Formula & System & Functional & Remark & Result \\
\hline
one Cu atom filling a single Pt vacancy 4.0 Å beneath the Si-terminated (011) facet of PtSi & axes b < a < c & RPBE on rescaled rev-vdW-DF2 geometries & the same calculation in rev-vdW-DF2 missed its lab check on pure metals & substitution energy (Cu taken from solid Cu, Pt returned to solid Pt) 1.44 eV \\
aqueous conversion of [WO(OH)4(H2O)]⁻ (distorted octahedral, doublet) to [WO(OH)4]⁻ (square pyramidal, doublet) & balanced by liquid water & r2SCAN-D4/SMD//B3LYP-D4 with no outer waters & not checked against measurements & standard Gibbs energy change at 25 °C -16.1 kJ/mol \\